Computed values

At the r²SCAN level, AgPdAuSn4 (P2/m) shows a volume per atom of 23.0 Å3/atom.

At the r²SCAN level, Pb4SSe3 (P21/m) (remark: doubtful) shows a hole conductivity effective mass (directional harmonic mean) of 0.140 mₑ.

At the HSE level, the Ca2Ge3O8(110) surface (C2/m) (slab thickness = 10.3 Å) shows a calculated band gap E_g of 4.83 eV.

At the GGA-PBEsol level, a (110) thin film of MnFeAl2 (roughly 8 Å in thickness, outermost Fe sites occupied by Ru) shows a near-Fermi-level density of states (DOS, window half-width ≈ 0.2 eV) of 0.700 states/eV per atom, a DOS spin polarization near E_F of -38.65 % and a maximum atom-resolved spin moment of 2.951 μ_B.